Simulation summary

With r²SCAN, we obtain for 99Ru Mössbauer spectroscopy of tetragonal YScRu (I4mm) an isomer shift against Ru metal (Ru) of 0.01 mm/s, a quadrupole coupling (Ru) of 0.50 mm/s, a field gradient Vzz (Ru) of 6.44 ×10²¹ V/m² and a field gradient's asymmetry (Ru) of 0.00.
Calculations on monoclinic Pt2InSi2 (C2/m) with r²SCAN yield a reflectance (450 nm) of 49 %, a reflectance (550 nm) of 52 %, a reflectance (633 nm) of 48 % and a reflectance (650 nm) of 48 %.
Calculations on monoclinic Sc4GeSbSe2 (P2/m) with r²SCAN yield a field gradient Vzz (Ge) of 0.48 ×10²¹ V/m², a field gradient's asymmetry (Ge) of 0.91, a quadrupole coupling size (Ge) of 2.26 MHz, a highest NQR line (Ge) of 0.351 MHz, a field gradient Vzz (Sb) of -1.17 ×10²¹ V/m² and a field gradient's asymmetry (Sb) of 0.63.
With r2SCAN+rVV10, we obtain for monoclinic Rb2SrPaS4 (P2/m) an electron effective mass of 4.30 m_e.
Calculations on tetragonal Sr2Zn4SnGe3 (P-4m2) with r²SCAN yield an elastic constant (C11) of 99.4 GPa, an elastic constant (C12) of 48.4 GPa, an elastic constant (C13) of 35.1 GPa, an elastic constant (C33) of 125 GPa, an elastic constant (C44) of 29.6 GPa and an elastic constant (C66) of 35.8 GPa.
With r2SCAN+rVV10, we obtain for monoclinic TlPrP2Se6 (P2_1/c) (remark: 4f levels left out) a calculated band gap of 2.07 eV.
With r²SCAN, we obtain for tetragonal Y2Rh5InGe2 (P4/mbm) a width of hyperbolic range of 0.00 eV and a mean interband ε2 from 800 to 2500 nm of 34.
Calculations on monoclinic C15H12Br2N2O3 (Cc) with r2SCAN+rVV10 yield an electrons per atom (filled shells, N 2p) of 3.3, a band centre from the valence band top (filled shells, N 2p) of -5.53 eV, an electrons per atom (filled shells, Br 4p) of 5.0 and a band centre from the valence band top (filled shells, Br 4p) of -2.62 eV.